Computed values

| compound | symmetry | system | functional | remark | highest phonon wavenumber at q = 0 (without LO–TO splitting) [cm-1] |
|---|---|---|---|---|---|
| YOs3B2 | P6/mmm | - | MACE-MPA-0 (machine-learned potential) | without LO-TO splitting | 596 |
| Sc4ZrCd5 intermetallic | P4/mmm | - | HSE06 | without LO-TO splitting | 200 |
| Ag4CuIn5 intermetallic | P3m1 | - | PET-OMat-S (machine-learned potential) | without LO-TO splitting | 171 |
| calcium nickel selenide (Ca4NiSe5) | R-3m | - | MACE-MPA-0 (machine-learned potential) | without LO-TO splitting | 257 |
| InNaGeS4 | I-4 | - | MACE-MPA-0+D3(BJ) (machine-learned potential) | without LO-TO splitting | 382 |
| tungsten rhenium oxide (W3ReO12) | Cm | - | PET-OMAD-S (machine-learned potential) | without LO-TO splitting | 1003 |
| strontium nickel platinum oxide (Sr2NiPtO6) | P-3m1 | - | PBEsol | without LO-TO splitting | 644 |
| Ti3V3MoNi intermetallic | R-3 | - | PBEsol | without LO-TO splitting | 334 |
| Si2H2Cl4 | P21/c | at 4 GPa | SevenNet-0+D3(BJ) (machine-learned potential) | without LO-TO splitting | 2165 |
| magnesium cadmium zinc oxide (Mg2CdZnO4) | Pm | +0.8% uniaxial strain parallel to [100] | PBEsol | without LO-TO splitting | 584 |
| Cu3Pb intermetallic | I4/mmm | - | PET-OMat-S (machine-learned potential) | without LO-TO splitting | 161 |
| calcium palladium sulfide (Ca4PdS6) | R-3c | - | PBEsol | without LO-TO splitting | 293 |